Calculated properties

## Ca3IrAl3Si2 (P-62m), (10-10) surface, 5.9 Å film
DFT-HSE06 results
calculated band gap Eg: 0.0 eV

## Zn8Cd2Se3S5Te2 (C2)
DFT-HSE06 results
calculated band gap Eg: 1.4 eV